r2SCAN+rVV10 predicts that HfRu (100)/AgLaOS (001) (remark: this method failed a lab check: work of separation) has an interfacial work of separation of 3.06 J/m^2. r2SCAN+rVV10 gives the CaZrO₃ (001) (orthorhombic perovskite structure)/Ni (111) interface (remark: this method failed a lab check: a work of adhesion's change between two substrates) an interfacial work of separation of 1.46 J/m^2, an interfacial work of adhesion (bounded above by 2γ of the metal) of 1.46 J/m^2 and a wetting angle of 114 deg. r2SCAN+rVV10 predicts that the ZnGa₂O₄ (001) (spinel structure)/In (101) interface has an interface spacing of 1.66 Å. r²SCAN predicts that ScSi deposited on ZnSe (001) has an areal energy density of the interface of -0.48 J/m^2. HSE06 with spin–orbit coupling predicts that the Si₀.₁₂₅Ge₀.₈₇₅/Si₀.₃₁₂₅Ge₀.₆₈₇₅ heterojunction, (001) orientation, at the in-plane lattice constant of Ge has a CBO (Si₀.₃₁₂₅Ge₀.₆₈₇₅ − Si₀.₁₂₅Ge₀.₈₇₅) of -0.168 eV, a VBO (Si₀.₁₂₅Ge₀.₈₇₅ − Si₀.₃₁₂₅Ge₀.₆₈₇₅) of 0.110 eV, a theoretical band gap Eg of Si₀.₁₂₅Ge₀.₈₇₅ of 0.811 eV and a theoretical band gap Eg of Si₀.₃₁₂₅Ge₀.₆₈₇₅ of 0.753 eV. r2SCAN+rVV10 with HSE06 band edges predicts that the C (001) (diamond structure)/In (101) interface has an n-type barrier height of 4.36 eV. r2SCAN+rVV10 gives the In₂O₃ (011̄2) (corundum structure)/Cu (111) interface (remark: this method failed a lab check: a work of adhesion's change between two substrates) an interfacial work of separation of 1.67 J/m^2, an interfacial work of adhesion (bounded above by 2γ of the metal) of 1.67 J/m^2 and a wetting angle of 96 deg. r²SCAN predicts that MgB₂ deposited on 3C-SiC (100) has an areal energy density of the interface of 2.42 J/m^2. r2SCAN+rVV10 gives Mn₂Au (110)/Fe₃Al₂Si₃ (001) (remark: this method failed a lab check: work of separation) an interfacial work of separation of 3.32 J/m^2. r2SCAN+rVV10 predicts that ZnSnP₂ (110) on CuAlSe₂ (110) (remark: not checked against measurements) has a VBO (ZnSnP₂ − CuAlSe₂) of -0.05 eV and a CBO (ZnSnP₂ − CuAlSe₂) of -0.28 eV. r2SCAN+rVV10 predicts that Cu₆Sn₅ (001)/InAs (110) has a shortest film–substrate distance of 2.31 Å and an interfacial dipole of -0.17 eV. r²SCAN predicts that crystalline Ti on a-HfO₂ (remark: a learned potential made the glass; this method failed its lab check) has an EWF of 3.618 eV. r2SCAN+rVV10 with HSE06 band edges gives Fm-3m VH2(111) on P-3m1 ZrS2(0001) (remark: this method failed a lab check: a barrier's change between two metals on one substrate) an n-type barrier height of 0.21 eV and a p-type barrier height of 1.46 eV. HSE06 with spin–orbit coupling gives the AlAs₀.₄₃₇₅Sb₀.₅₆₂₅/InAs heterojunction, (001) orientation, at the in-plane lattice constant of InP a CBO (InAs − AlAs₀.₄₃₇₅Sb₀.₅₆₂₅) of -1.078 eV, a VBO (AlAs₀.₄₃₇₅Sb₀.₅₆₂₅ − InAs) of -0.083 eV, a theoretical band gap Eg of AlAs₀.₄₃₇₅Sb₀.₅₆₂₅ of 1.480 eV and a theoretical band gap Eg of InAs of 0.319 eV. r2SCAN with HSE06 band edges gives W₃Sr on a-HfO₂ (remark: a learned potential made the glass; doubtful) a p-type barrier height of 4.744 eV. HSE06 gives Si_Ga or Si_In substitutional defect at the TiN(001)/In₀.₅Ga₀.₅As(001) interface (1.44 x 10^14 cm^-2) (remark: a nearly equal site gives another shift; an idealized interface; the same calculation in r2SCAN failed its lab check on Si and Ge) an energy of segregation to the interface from within In₀.₅Ga₀.₅As of -0.47 eV. HSE06 predicts that AlGaAs₂ (001) [zincblende (100)] on GaP (100), lattice match 2 (remark: not checked against measurements) has a VBO (AlGaAs₂ − GaP) of 0.28 eV and a CBO (AlGaAs₂ − GaP) of -0.17 eV. r2SCAN+rVV10 predicts that hexagonal NbN (101̄1)/Pd₂₀Te₇ (011̄2) has an interfacial work of separation of 3.33 J/m^2, a shortest film–substrate distance of 2.18 Å and a contact potential of -1.17 eV. r2SCAN+rVV10 gives P-62m Pd2Ge(11-21) on R3m GeTe(11-20) (remark: this method failed a lab check: work of separation) an interfacial work of separation of 1.10 J/m^2. r2SCAN with hybrid band edges predicts that a-Al₀.₇Zn₀.₃O₁.₃₅/GaN (remark: a learned potential made the glass; this method failed a lab check: barrier for electrons) has a ΔEc (Al₀.₇Zn₀.₃O₁.₃₅ relative to GaN) of 1.749 eV. r2SCAN+rVV10 gives La₂O₂Te (101)/AlAs (110) an interfacial work of separation of 0.37 J/m^2, a shortest film–substrate distance of 3.15 Å and an interfacial dipole of -1.08 eV. r²SCAN gives a-SiO₂/predominantly crystalline HfO₂ with an oxide dipole layer of Pm (remark: a learned potential made the glass) a threshold voltage shift ΔVth of -0.532 V, an increase in total thickness (Δd) of 2.658 Å and an energy relative to the crystalline oxide, normalised per cation of -0.294 eV. r2SCAN+rVV10 predicts that P21/c La2SiO5(10-1) on P63/mmc MoTe2(0001) has an interfacial work of separation of 0.37 J/m^2, a shortest film–substrate distance of 3.07 Å and an interfacial dipole of -0.02 eV. r2SCAN+rVV10 predicts that a bilayer with PtSSe on top of SiH has an E_bind of 8.91 meV Å⁻², an interlayer separation of 2.765 Å and an interfacial dipole of 0.05 eV.